Relaxed structures from a DFT study of these cases:
- a regular Ge-Ge bond with added 2 H near the interface of GeO2 on Ge(001) (model 2)
- a regular Ge-Ge bond near the interface of GeO2 on Ge(001) (model 2)

They can include metastable forms and reference structures, such as a clean host or a free molecule. Learned potentials proposed many of the starting structures, and made any amorphous part.

A periodic cell (Ge124H6O64, charge +1, net moment 1 μB), relaxed in r2SCAN:
194
Lattice="11.3532 0 0 0 11.3532 0 -0.3471 0.6245 28.2975" pbc="T T T"
O 11.104 2.518 0.055
Ge 4.562 4.315 0.082
O 6.191 8.164 0.089
Ge 7.626 1.671 0.17
O 0.682 8.421 0.177
O 3.974 9.787 0.314
O 9.863 10.179 0.866
O 9.532 4.486 1.037
Ge 5.203 8.959 1.313
Ge 2.903 5.695 1.41
Ge 5.853 2.831 1.535
Ge 11.068 9.029 1.535
Ge 8.394 5.717 1.635
Ge 8.704 11.347 1.611
Ge 2.244 0.757 1.73
Ge 0.373 2.443 1.726
Ge 1.368 4.41 2.829
Ge 4.123 7.278 2.827
Ge 9.811 7.315 2.83
Ge 6.909 10.145 2.79
Ge 4.189 1.641 2.938
Ge 1.292 10.233 2.992
Ge 9.92 1.507 3.102
Ge 6.962 4.385 3.063
Ge 11.26 5.859 4.219
Ge 8.325 8.684 4.246
Ge 5.578 0.176 4.32
Ge 5.544 5.91 4.346
Ge 2.72 8.693 4.279
Ge 8.456 2.995 4.398
Ge 2.804 3.105 4.354
Ge 11.265 0.136 4.554
Ge 9.892 4.45 5.734
Ge 1.293 7.272 5.707
Ge 4.168 10.09 5.724
Ge 1.395 1.638 5.786
Ge 6.989 1.588 5.772
Ge 4.151 4.5 5.807
Ge 7.008 7.281 5.755
Ge 9.747 10.053 5.78
Ge 8.446 5.852 7.143
Ge 2.781 0.179 7.159
Ge 8.393 0.164 7.194
Ge -0.052 3.044 7.178
Ge 5.582 3.041 7.174
Ge 2.709 5.894 7.189
Ge 5.588 8.697 7.164
Ge 11.212 8.655 7.16
Ge 1.31 10.124 8.535
Ge 4.172 1.6 8.595
Ge 9.854 1.603 8.567
Ge 1.325 4.452 8.631
Ge 7.018 4.453 8.578
Ge 9.838 7.238 8.614
Ge 4.17 7.288 8.586
Ge 6.986 10.115 8.617
Ge 2.743 8.727 9.947
Ge 2.748 3.01 10.023
Ge 8.436 3.029 9.976
Ge 5.583 5.852 10.009
Ge 8.405 8.666 10.003
Ge -0.072 11.547 9.994
Ge 5.59 11.56 10.02
Ge -0.098 5.846 10.055
Ge 7.014 1.648 11.415
Ge 4.185 4.412 11.444
Ge 1.384 7.295 11.382
Ge 4.143 10.132 11.387
Ge 9.861 10.083 11.372
Ge 1.327 1.608 11.47
Ge 9.824 4.405 11.453
Ge 6.979 7.274 11.458
Ge 8.418 11.51 12.73
Ge 2.776 5.87 12.814
Ge -0.027 8.697 12.783
Ge 5.511 8.709 12.833
Ge -0.107 3.023 12.905
Ge 5.604 3.029 12.91
Ge 8.396 5.83 12.864
Ge 2.799 11.545 12.853
Ge 9.777 1.507 14.211
Ge 9.967 7.207 14.168
Ge 1.39 10.091 14.223
Ge 6.912 10.222 14.165
Ge 4.203 1.577 14.332
Ge 1.326 4.541 14.254
Ge 4.092 7.32 14.329
Ge 7.003 4.447 14.391
Ge 8.396 8.665 15.28
Ge 2.784 3.124 15.56
Ge -0.027 11.52 15.551
Ge 8.384 2.898 15.659
Ge -0.098 5.887 15.805
Ge 5.789 6.191 15.787
Ge 2.646 8.67 15.799
Ge 5.652 11.54 15.839
O 7.352 7.294 16.116
H 3.637 3.98 16.511
Ge 1.182 1.845 16.815
O 8.887 9.3 16.841
Ge 10.078 4.044 16.943
Ge 4.671 9.472 16.854
H 7.501 7.37 17.076
Ge 7.043 1.645 17.267
Ge 1.058 7.479 17.339
Ge 10.406 10.101 17.296
O 0.018 2.982 17.544
O 5.46 6.151 17.532
O 0.038 8.792 17.97
H 3.611 11.248 17.954
O 5.875 2.745 18.098
O 9.174 4.324 18.439
Ge 2.508 0.827 18.526
O 4.496 8.78 18.528
O 9.942 11.243 18.539
O 1.691 6.626 18.764
Ge 5.273 7.255 18.912
Ge 8.306 0.418 18.967
O 7.302 10.305 18.959
O 3.295 2.23 19.29
Ge 4.998 2.43 19.587
O 6.824 7.679 19.628
O 1.535 11.156 19.56
O 4.382 6.278 20.037
Ge 9.803 4.312 20.068
O 5.578 0.88 20.166
O 10.732 5.795 20.222
H 8.442 1.077 20.334
Ge 1.128 5.931 20.286
Ge 7.27 9.233 20.331
O 10.762 2.908 20.506
O 1.802 4.322 20.575
O 5.273 3.61 20.828
O 8.348 4.135 20.995
O 8.841 9.065 21.032
Ge 1.038 11.317 21.227
Ge 5.009 5.254 21.318
O 10.686 11.078 21.408
Ge 0.868 3.109 21.462
O 6.282 9.949 21.6
O 1.608 1.555 21.698
O 1.521 6.923 21.667
Ge 5.676 11.576 21.785
O 6.465 5.888 22.028
O 1.775 9.974 22.035
O 3.941 8.28 22.344
Ge 9.717 9.934 22.292
Ge 7.864 4.934 22.463
O 3.779 5.357 22.541
O 4.149 11.318 22.571
O 6.508 1.427 22.705
Ge 2.921 6.868 22.709
Ge 3.296 9.834 22.848
O 9.231 5.901 22.931
O 0.456 3.71 23.045
O 10.407 8.594 23.157
O 8.726 10.932 23.33
O 7.488 3.851 23.761
Ge 9.364 7.37 23.857
O 7.717 7.981 23.994
Ge 6.704 2.357 24.168
O 0.55 11.069 24.21
O 2.567 6.984 24.415
H 1.249 10.411 24.37
O 2.97 9.758 24.584
Ge 0.882 3.299 24.691
O 2.521 2.688 24.757
Ge 8.429 11.215 25.031
O 5.293 2.822 25.07
O 7.813 1.492 25.198
O 10.256 7.092 25.31
O 5.096 8.114 25.324
O -0.177 2.127 25.441
Ge 3.347 8.225 25.39
Ge 6.805 8.486 25.408
O 0.719 4.813 25.511
O 7.109 10.204 25.601
Ge 0.08 11.771 25.736
Ge 3.794 2.733 25.946
O 9.825 11.126 26.088
Ge 10.764 5.709 26.222
O 9.348 4.723 26.535
O 7.521 7.535 26.686
O 3.845 1.287 26.943
O 2.545 8.166 26.919
O 3.497 4.122 26.975
O 1.266 11.35 26.955
H 6.598 1.801 27.206
O 5.333 6.087 27.631
O 0.113 6.404 27.653
Ge 2.67 11.783 27.955
Ge 9.152 3.864 28.057
Ge 6.601 7.209 28.142
Ge 1.31 7.623 28.081

A periodic cell (Ge124H6O64, charge +1, net moment 1 μB), relaxed in r2SCAN:
194
Lattice="11.3532 0 0 0 11.3532 0 -0.3471 0.6245 28.2975" pbc="T T T"
O 11.109 2.529 0.042
Ge 4.57 4.31 0.079
O 6.243 8.178 0.085
Ge 7.628 1.683 0.175
O 0.727 8.457 0.186
O 3.995 9.779 0.291
O 9.88 10.199 0.857
O 9.543 4.485 1.051
Ge 5.229 8.964 1.296
Ge 2.908 5.693 1.406
Ge 5.867 2.847 1.542
Ge 11.085 9.052 1.533
Ge 8.412 5.723 1.644
Ge 8.716 11.359 1.608
Ge 2.263 0.768 1.706
Ge 0.387 2.453 1.711
Ge 1.373 4.419 2.826
Ge 4.137 7.288 2.809
Ge 9.826 7.335 2.823
Ge 6.92 10.16 2.783
Ge 4.198 1.656 2.931
Ge 1.31 10.255 2.987
Ge 9.934 1.524 3.094
Ge 6.975 4.402 3.07
Ge 11.273 5.88 4.213
Ge 8.339 8.705 4.239
Ge 5.593 0.197 4.31
Ge 2.815 3.123 4.348
Ge 5.557 5.933 4.341
Ge 2.74 8.713 4.267
Ge 8.474 3.013 4.396
Ge 11.283 0.16 4.548
Ge 9.905 4.477 5.73
Ge 1.309 7.296 5.697
Ge 7.017 7.31 5.749
Ge 4.185 10.117 5.715
Ge 7.002 1.61 5.766
Ge 1.408 1.665 5.782
Ge 4.165 4.523 5.797
Ge 9.763 10.076 5.771
Ge 8.46 5.886 7.133
Ge 2.801 0.21 7.151
Ge 8.409 0.188 7.184
Ge -0.035 3.075 7.172
Ge 5.598 3.071 7.167
Ge 2.726 5.922 7.179
Ge 5.599 8.731 7.162
Ge 11.23 8.683 7.153
Ge 1.332 10.155 8.523
Ge 4.187 1.635 8.592
Ge 9.868 1.631 8.552
Ge 1.345 4.485 8.623
Ge 7.03 4.494 8.566
Ge 4.172 7.329 8.579
Ge 9.851 7.27 8.607
Ge 7.004 10.146 8.614
Ge -0.048 0.227 9.974
Ge 5.606 0.242 10.014
Ge 2.768 3.052 10.025
Ge 8.456 3.068 9.95
Ge -0.077 5.882 10.041
Ge 5.598 5.907 9.992
Ge 8.426 8.7 10.004
Ge 2.744 8.76 9.957
Ge 7.029 1.703 11.389
Ge 9.852 4.436 11.428
Ge 4.191 4.492 11.43
Ge 1.362 7.346 11.399
Ge 9.897 10.123 11.359
Ge 4.168 10.159 11.385
Ge 1.338 1.642 11.463
Ge 6.99 7.316 11.459
Ge 8.461 11.573 12.676
Ge 2.775 5.945 12.818
Ge 8.427 5.852 12.825
Ge -0.055 8.726 12.832
Ge 2.803 11.566 12.838
Ge -0.087 3.064 12.902
Ge 5.634 3.118 12.866
Ge 5.532 8.757 12.852
Ge 7.031 10.256 14.106
Ge 9.796 1.543 14.203
Ge 4.204 1.67 14.244
Ge 9.879 7.253 14.21
Ge 1.33 4.602 14.258
Ge 4.155 7.307 14.342
Ge 1.415 10.113 14.251
Ge 7.047 4.506 14.369
Ge 8.263 8.618 15.398
Ge 2.822 3.191 15.543
Ge 5.834 0.422 15.585
Ge -0.035 11.53 15.561
Ge 8.409 2.947 15.655
Ge -0.142 5.923 15.794
Ge 5.906 6.264 15.756
Ge 2.636 8.597 15.775
O 6.972 7.633 16.113
H 3.666 3.996 16.539
H 5.228 10.611 16.615
Ge 1.184 1.908 16.734
O 8.934 9.255 16.891
Ge 10.086 4.078 16.951
Ge 7.073 1.697 17.279
Ge 1.021 7.472 17.336
Ge 10.405 10.11 17.31
O 0.058 3.037 17.527
O 5.465 5.945 17.458
Ge 4.111 9.605 17.469
O 0.141 8.878 17.979
O 5.875 2.709 18.18
H 3.478 11.078 18.16
O 9.156 4.261 18.439
Ge 2.39 0.957 18.581
O 9.89 11.226 18.56
O 4.474 8.419 18.698
O 1.667 6.625 18.762
Ge 5.428 6.958 18.89
O 7.213 10.208 18.917
Ge 8.227 11.673 18.951
O 3.304 2.24 19.37
O 1.327 11.373 19.585
Ge 5.021 2.353 19.672
O 6.881 7.511 19.709
O 4.52 5.96 19.987
Ge 9.738 4.338 20.081
O 5.511 0.748 20.177
O 10.679 5.818 20.18
H 8.318 0.97 20.328
Ge 1.076 5.924 20.267
Ge 7.255 9.126 20.289
O 1.712 4.296 20.534
O 10.652 2.948 20.651
O 8.226 4.246 20.924
O 5.297 3.418 21.014
O 8.853 9.086 20.954
Ge 0.981 11.374 21.305
Ge 5 5.089 21.413
Ge 0.805 3.156 21.534
O 10.642 11.099 21.491
O 6.268 9.824 21.576
O 1.469 6.885 21.669
O 1.534 1.6 21.829
Ge 5.691 11.456 21.8
O 1.814 9.98 21.908
O 6.363 5.751 22.271
O 3.893 8.188 22.316
Ge 9.678 9.889 22.282
Ge 7.849 4.869 22.508
O 3.667 5.245 22.514
O 4.188 11.217 22.634
O 6.557 1.298 22.699
Ge 2.873 6.784 22.705
Ge 3.275 9.755 22.814
O 9.229 5.835 22.94
O 0.512 3.838 23.11
O 10.392 8.532 23.099
O 8.672 10.824 23.358
O 7.655 3.665 23.737
Ge 9.376 7.316 23.845
O 7.727 7.918 23.99
Ge 6.735 2.252 24.151
O 0.585 11.005 24.188
O 2.565 6.889 24.422
H 1.282 10.35 24.381
O 2.906 9.659 24.538
Ge 0.904 3.303 24.731
O 2.526 2.655 24.784
O 5.303 2.803 24.976
Ge 8.436 11.131 25.063
O 7.779 1.388 25.244
O 10.318 7.055 25.269
O 5.086 8.088 25.287
O -0.185 2.088 25.365
Ge 3.335 8.154 25.373
Ge 6.803 8.414 25.401
O 0.751 4.755 25.661
O 7.132 10.116 25.654
Ge 0.106 11.744 25.696
Ge 3.84 2.715 25.925
O 9.866 11.074 26.074
Ge 10.772 5.703 26.253
O 9.336 4.74 26.545
O 7.517 7.454 26.672
O 3.902 1.278 26.935
O 3.569 4.116 26.943
O 2.546 8.131 26.908
O 1.309 11.366 26.913
H 6.598 1.826 27.208
O 5.313 6.12 27.653
O 0.061 6.457 27.681
Ge 2.704 11.783 27.933
Ge 9.15 3.871 28.064
Ge 1.311 7.63 28.089
Ge 6.616 7.202 28.154

A periodic cell (Ge124H6O64, charge +1, net moment 1 μB), relaxed in r2SCAN:
194
Lattice="11.3532 0 0 0 11.3532 0 -0.3471 0.6245 28.2975" pbc="T T T"
O 11.115 2.528 0.074
Ge 4.549 4.329 0.094
O 6.199 8.191 0.1
Ge 7.639 1.688 0.186
O 0.609 8.363 0.153
O 3.957 9.786 0.349
O 9.865 10.191 0.875
O 9.548 4.535 1.006
Ge 5.207 8.97 1.331
Ge 2.892 5.716 1.414
Ge 5.857 2.85 1.541
Ge 11.061 9.024 1.532
Ge 8.39 5.737 1.623
Ge 8.71 11.36 1.627
Ge 2.241 0.766 1.736
Ge 0.378 2.456 1.745
Ge 1.366 4.429 2.844
Ge 4.124 7.29 2.838
Ge 9.798 7.33 2.844
Ge 6.91 10.163 2.807
Ge 4.188 1.659 2.941
Ge 1.294 10.236 2.991
Ge 9.926 1.52 3.121
Ge 6.972 4.402 3.066
Ge 11.256 5.88 4.233
Ge 5.58 0.202 4.331
Ge 2.726 8.712 4.293
Ge 8.324 8.704 4.267
Ge 8.462 3.015 4.411
Ge 2.808 3.124 4.367
Ge 5.553 5.926 4.355
Ge 11.275 0.144 4.564
Ge 1.295 7.295 5.719
Ge 4.172 10.118 5.74
Ge 6.991 1.612 5.785
Ge 1.402 1.653 5.804
Ge 4.159 4.522 5.819
Ge 9.894 4.473 5.754
Ge 7.007 7.302 5.777
Ge 9.752 10.072 5.797
Ge 2.791 0.203 7.191
Ge 8.399 0.19 7.207
Ge -0.043 3.068 7.194
Ge 5.591 3.068 7.192
Ge 2.716 5.922 7.2
Ge 8.452 5.878 7.169
Ge 5.592 8.731 7.185
Ge 11.219 8.678 7.18
Ge 4.189 1.632 8.623
Ge 9.856 1.629 8.581
Ge 1.336 4.483 8.646
Ge 7.02 4.482 8.603
Ge 4.163 7.331 8.603
Ge 9.848 7.265 8.641
Ge 1.312 10.141 8.565
Ge 7.001 10.142 8.641
Ge 5.61 0.236 10.049
Ge 2.764 3.05 10.044
Ge 8.451 3.059 9.998
Ge 5.591 5.91 10.015
Ge 8.421 8.695 10.035
Ge 2.739 8.751 9.997
Ge -0.075 11.573 10.011
Ge -0.08 5.875 10.081
Ge 4.185 4.49 11.449
Ge 9.873 10.115 11.413
Ge 4.155 10.171 11.412
Ge 1.331 1.639 11.471
Ge 7.041 1.682 11.452
Ge 9.836 4.442 11.475
Ge 1.37 7.32 11.455
Ge 6.984 7.312 11.484
Ge 8.431 11.525 12.789
Ge -0.089 3.046 12.92
Ge 5.648 3.14 12.881
Ge 2.792 5.908 12.893
Ge 8.416 5.863 12.882
Ge -0.043 8.731 12.862
Ge 5.515 8.749 12.855
Ge 2.798 11.596 12.861
Ge 9.891 7.274 14.238
Ge 6.921 10.232 14.205
Ge 9.831 1.537 14.259
Ge 4.218 1.7 14.255
Ge 1.29 4.557 14.329
Ge 1.448 10.111 14.267
Ge 7.027 4.506 14.422
Ge 4.174 7.315 14.372
Ge 8.253 8.616 15.425
Ge 2.908 3.217 15.629
Ge 0.024 11.497 15.636
Ge 8.397 2.913 15.667
Ge 5.623 11.682 15.698
Ge -0.15 5.927 15.832
Ge 5.904 6.28 15.825
Ge 2.703 8.65 15.801
O 7.146 7.475 16.205
H 3.726 4.124 16.552
Ge 1.196 1.965 16.772
O 8.886 9.429 16.848
Ge 10.019 4.106 16.988
Ge 7.06 1.623 17.242
H 5.646 9.78 17.207
Ge 1.074 7.454 17.339
Ge 4.124 9.707 17.435
Ge 10.427 10.086 17.361
O 0.073 3.077 17.485
O 5.338 6.039 17.494
O 0.036 8.746 18
O 6.02 2.796 18.158
O 9.16 4.242 18.52
O 9.949 11.24 18.583
O 1.644 6.495 18.722
O 4.04 8.384 18.676
O 3.502 1.677 18.84
Ge 5.173 7.087 18.909
O 7.288 10.26 18.994
Ge 3.21 11.264 19.05
Ge 8.287 11.726 18.969
O 1.434 11.159 19.254
Ge 5.022 2.297 19.503
O 6.634 7.665 19.698
O 4.339 6.02 20.006
Ge 9.862 4.16 20.118
O 5.734 0.86 20.216
H 8.43 1.085 20.307
O 10.792 5.633 20.31
Ge 1.187 5.806 20.273
O 10.873 2.752 20.378
Ge 7.209 9.178 20.353
H 3.769 10.731 20.351
O 1.901 4.198 20.518
O 4.921 3.375 20.851
O 8.793 8.975 21.034
Ge 1.01 11.208 20.99
O 8.495 3.865 21.144
Ge 4.96 5.053 21.305
O 10.684 10.979 21.311
Ge 0.964 2.951 21.356
O 1.721 1.393 21.475
O 1.589 6.806 21.644
O 6.302 9.94 21.662
O 6.499 5.644 21.849
O 1.836 9.921 21.82
Ge 5.717 11.574 21.854
Ge 9.701 9.878 22.244
O 3.96 8.239 22.321
Ge 7.898 4.816 22.474
O 3.849 5.297 22.62
Ge 2.977 6.806 22.704
O 4.198 11.288 22.659
O 6.512 1.449 22.771
Ge 3.291 9.805 22.767
O 0.489 3.475 22.945
O 9.209 5.876 22.892
O 10.389 8.56 23.144
O 8.768 10.935 23.285
Ge 9.33 7.338 23.831
O 7.479 3.864 23.858
O 7.677 7.937 23.96
Ge 6.73 2.346 24.249
O 0.595 11.078 24.158
H 1.301 10.421 24.314
O 2.591 6.938 24.405
O 2.878 9.711 24.486
Ge 0.908 3.237 24.624
O 2.571 2.699 24.735
Ge 8.473 11.188 24.996
O 7.877 1.467 25.22
O 5.34 2.805 25.182
O 0.666 4.813 25.293
O 10.197 7.071 25.303
O 5.066 8.183 25.309
Ge 3.315 8.226 25.352
Ge 6.788 8.482 25.375
O -0.112 2.1 25.476
O 7.137 10.192 25.55
Ge 0.122 11.728 25.705
Ge 3.795 2.734 25.975
O 9.872 11.066 26.044
Ge 10.777 5.674 26.149
O 9.379 4.679 26.512
O 7.486 7.533 26.663
O 2.518 8.209 26.887
O 1.288 11.286 26.94
O 3.829 1.283 26.964
O 3.47 4.121 27
H 6.615 1.807 27.226
O 5.296 6.119 27.634
O 0.209 6.324 27.559
Ge 1.305 7.613 28.046
Ge 2.656 11.77 27.965
Ge 9.169 3.878 28.06
Ge 6.582 7.227 28.133

A periodic cell (Ge124H6O64, charge +2), relaxed in r2SCAN:
194
Lattice="11.3532 0 0 0 11.3532 0 -0.3471 0.6245 28.2975" pbc="T T T"
O 11.106 2.522 0.047
Ge 4.568 4.31 0.082
O 6.213 8.164 0.085
Ge 7.625 1.672 0.171
O 0.713 8.443 0.191
O 3.978 9.773 0.306
O 9.872 10.187 0.86
O 9.534 4.476 1.051
Ge 5.213 8.954 1.303
Ge 2.906 5.685 1.416
Ge 5.859 2.834 1.539
Ge 11.074 9.039 1.537
Ge 8.402 5.715 1.641
Ge 8.708 11.349 1.607
Ge 2.249 0.756 1.72
Ge 0.376 2.444 1.717
Ge 1.369 4.407 2.83
Ge 4.128 7.279 2.82
Ge 9.817 7.32 2.827
Ge 6.913 10.147 2.784
Ge 4.191 1.643 2.933
Ge 1.298 10.24 2.993
Ge 9.923 1.511 3.096
Ge 6.966 4.389 3.066
Ge 11.265 5.865 4.215
Ge 8.329 8.689 4.24
Ge 5.585 0.181 4.313
Ge 5.549 5.917 4.341
Ge 2.727 8.698 4.272
Ge 8.463 2.999 4.393
Ge 2.808 3.107 4.35
Ge 11.27 0.144 4.549
Ge 9.896 4.458 5.729
Ge 1.3 7.279 5.701
Ge 4.175 10.098 5.717
Ge 1.399 1.645 5.782
Ge 6.995 1.595 5.766
Ge 4.157 4.508 5.797
Ge 7.008 7.292 5.75
Ge 9.753 10.059 5.771
Ge 8.45 5.865 7.131
Ge 2.79 0.189 7.151
Ge 8.4 0.17 7.184
Ge -0.045 3.053 7.17
Ge 5.59 3.054 7.165
Ge 2.716 5.901 7.18
Ge 5.588 8.707 7.162
Ge 11.219 8.665 7.151
Ge 1.322 10.132 8.524
Ge 4.178 1.617 8.584
Ge 9.861 1.609 8.555
Ge 1.333 4.461 8.62
Ge 7.023 4.471 8.568
Ge 9.84 7.248 8.601
Ge 4.165 7.3 8.584
Ge 6.994 10.126 8.608
Ge 5.597 0.225 10.004
Ge 2.758 3.025 10.018
Ge 8.449 3.047 9.954
Ge -0.094 5.855 10.034
Ge 5.592 5.877 10
Ge 2.735 8.733 9.954
Ge 8.411 8.675 9.993
Ge -0.057 11.555 9.977
Ge 7.018 1.679 11.389
Ge 4.183 4.448 11.434
Ge 9.838 4.418 11.433
Ge 1.35 7.31 11.388
Ge 4.162 10.141 11.368
Ge 9.879 10.093 11.352
Ge 1.334 1.62 11.461
Ge 6.985 7.294 11.457
Ge 8.449 11.548 12.673
Ge 8.409 5.831 12.836
Ge 2.764 5.906 12.806
Ge -0.081 8.678 12.815
Ge 5.528 8.748 12.832
Ge 2.803 11.537 12.829
Ge -0.089 3.045 12.895
Ge 5.633 3.086 12.888
Ge 7.039 10.209 14.117
Ge 9.791 1.524 14.183
Ge 9.874 7.219 14.224
Ge 1.389 10.08 14.207
Ge 4.205 1.613 14.272
Ge 1.333 4.565 14.264
Ge 4.164 7.278 14.3
Ge 7.021 4.499 14.39
Ge 8.27 8.582 15.426
Ge -0.07 11.467 15.529
Ge 5.892 0.406 15.621
Ge 8.396 2.924 15.628
Ge 2.833 3.156 15.554
Ge 2.558 8.498 15.708
Ge -0.15 5.875 15.799
Ge 5.872 6.271 15.777
O 6.977 7.602 16.139
H 3.647 3.945 16.585
H 5.238 10.511 16.627
Ge 1.154 1.856 16.665
O 8.919 9.228 16.928
Ge 10.07 4.03 16.968
Ge 7.108 1.707 17.317
Ge 3.977 9.637 17.3
Ge 10.396 10.082 17.314
Ge 0.986 7.425 17.367
O 0.046 2.967 17.498
O 5.308 6.082 17.464
O 0.149 8.865 17.985
H 3.405 11.028 17.986
O 5.891 2.744 18.143
O 9.176 4.212 18.474
O 9.952 11.253 18.542
Ge 2.305 0.966 18.601
O 4.524 8.684 18.641
O 1.683 6.614 18.778
Ge 5.361 7.135 18.869
O 7.266 10.309 18.939
Ge 8.314 11.736 18.993
O 3.326 2.213 19.259
Ge 5.03 2.4 19.635
O 1.467 11.241 19.642
O 6.848 7.626 19.652
O 4.448 6.188 20.01
Ge 9.806 4.273 20.105
O 5.528 0.82 20.182
O 10.734 5.761 20.201
Ge 1.129 5.909 20.304
Ge 7.266 9.205 20.295
H 8.43 1.054 20.355
O 10.783 2.884 20.561
O 1.803 4.297 20.583
O 5.261 3.549 20.898
O 8.342 4.104 21.014
O 8.865 9.121 20.953
Ge 5.021 5.217 21.347
Ge 1.036 11.339 21.363
Ge 0.876 3.126 21.533
O 10.687 11.1 21.48
O 6.286 9.904 21.582
O 1.52 6.904 21.678
O 1.64 1.578 21.774
Ge 5.701 11.533 21.812
O 1.835 9.958 22.015
O 6.467 5.841 22.079
Ge 9.69 9.917 22.288
O 3.949 8.239 22.356
Ge 7.875 4.897 22.496
O 3.764 5.324 22.538
O 4.201 11.275 22.646
O 6.547 1.412 22.679
Ge 2.919 6.838 22.728
O 9.246 5.872 22.93
Ge 3.331 9.794 22.881
O 0.475 3.764 23.096
O 10.393 8.565 23.118
O 8.682 10.885 23.332
O 7.535 3.801 23.789
Ge 9.374 7.343 23.857
O 7.726 7.948 23.994
Ge 6.717 2.317 24.169
O 0.598 11.064 24.191
O 2.567 6.945 24.433
H 1.282 10.396 24.382
O 2.963 9.712 24.603
Ge 0.885 3.304 24.74
O 2.51 2.665 24.786
O 5.281 2.79 25.021
Ge 8.428 11.172 25.042
O 7.803 1.444 25.213
O 10.295 7.082 25.292
O 5.101 8.081 25.309
O -0.198 2.108 25.415
Ge 3.354 8.18 25.412
Ge 6.81 8.446 25.411
O 0.733 4.794 25.599
O 7.114 10.161 25.618
Ge 0.093 11.759 25.717
Ge 3.809 2.716 25.948
O 9.851 11.079 26.059
Ge 10.762 5.715 26.251
O 9.337 4.736 26.544
O 7.53 7.498 26.686
O 3.869 1.275 26.95
O 2.558 8.129 26.941
O 1.282 11.351 26.934
O 3.529 4.116 26.964
H 6.594 1.806 27.208
O 5.329 6.096 27.641
O 0.073 6.438 27.684
Ge 2.681 11.773 27.949
Ge 9.149 3.865 28.061
Ge 6.61 7.201 28.15
Ge 1.308 7.622 28.103
